Calculated properties

At the rVV10 level, Zr2SSeTe2 (P3m1) shows a mass density of 5.408 g/cm³, a mean nearest-neighbour (NN) spacing of 2.748 Å, an a of 3.890 Å, a unit-cell parameter c of 12.86 Å and a mean radius of the first coordination shell around the zirconium site of 2.746 Å.

At the r2SCAN meta-GGA level, CuPdAs (F-43m) shows a mass density of 8.402 g/cm³, a mean nearest-neighbour (NN) spacing of 2.505 Å, an a of 5.785 Å and an average Cu-site bond length (4 nearest neighbors) of 2.505 Å.

According to HSE06 hybrid DFT, InAlSe3 (Cc) has a mass density of 4.498 g/cm³, a mean nearest-neighbour (NN) spacing of 2.405 Å, an a of 6.910 Å, a unit-cell parameter b of 12.32 Å, a unit-cell parameter c of 6.802 Å and an interaxial angle β in the conventional cell of 105.0 °.

According to r2SCAN meta-GGA, BeZn2HgTe4 (P-42m) has a mass density of 6.184 g/cm³, a mean nearest-neighbour (NN) spacing of 2.573 Å, an a of 6.133 Å, a unit-cell parameter c of 6.074 Å and an average Hg-site bond length (4 nearest neighbors) of 2.795 Å.

At the HSE06 hybrid DFT level, zinc orthotitanate (P-3m1) shows a mass density of 4.987 g/cm³, a mean nearest-neighbour (NN) spacing of 1.885 Å, an a of 6.052 Å, a unit-cell parameter c of 5.094 Å and an average Zn-site bond length (6 nearest neighbors) of 2.153 Å. In the lab, Zn2TiO4 (spinel, Fd-3m) shows a density of 5.33 g/cm³ (X-ray density).

According to r2SCAN meta-GGA, K2Ba2BiSb (P-4m2) (2 + 2 superlattice) has a mass density of 3.958 g/cm³, a mean nearest-neighbour (NN) spacing of 3.592 Å, an a of 5.875 Å, a unit-cell parameter c of 16.62 Å, an average nearest-neighbor distance around Sb (CN = 8) of 3.584 Å and an average nearest-neighbor distance around Bi (CN = 8) of 3.612 Å.

According to r2SCAN meta-GGA, AuSn2In (P4/mmm) has a mass density of 9.515 g/cm³, a mean nearest-neighbour (NN) spacing of 3.202 Å, an a of 4.686 Å, a unit-cell parameter c of 4.365 Å and an average Sn-site bond length (12 nearest neighbors) of 3.239 Å.

According to r2SCAN meta-GGA, SnPbAuBr7 (P1) has a mass density of 5.474 g/cm³, a mean nearest-neighbour (NN) spacing of 2.674 Å, an a of 4.415 Å, a unit-cell parameter b of 6.960 Å, a unit-cell parameter c of 11.58 Å and a mean radius of the first coordination shell around the bromine site of 2.999 Å.

At the r²SCAN+D3(BJ) level, InSiS3 (P-31m) shows a mass density of 3.648 g/cm³, a mean nearest-neighbour (NN) spacing of 2.241 Å, an a of 6.205 Å, a unit-cell parameter c of 6.529 Å and an average S nearest-neighbor distance of 2.134 Å.

At the r2SCAN meta-GGA level, Ga2BiAs (P-4m2) shows a mass density of 6.473 g/cm³, a mean nearest-neighbour (NN) spacing of 2.563 Å, an a of 4.241 Å, a unit-cell parameter c of 6.040 Å and an average Bi-site bond length (4 nearest neighbors) of 2.692 Å.

According to r2SCAN meta-GGA, Ga2AlPSb2 (Imm2) has a mass density of 4.710 g/cm³, a mean nearest-neighbour (NN) spacing of 2.532 Å, an a of 4.183 Å, a unit-cell parameter b of 4.192 Å, a unit-cell parameter c of 17.73 Å and an average Sb-site bond length (4 nearest neighbors) of 2.623 Å.

At the DFT (PBEsol) level, Lu2Cl3I3 (P-6) shows a mass density of 5.344 g/cm³, a mean nearest-neighbour (NN) spacing of 2.802 Å, an a of 8.964 Å, a unit-cell parameter c of 3.738 Å and an average Lu-site bond length (9 nearest neighbors) of 3.123 Å.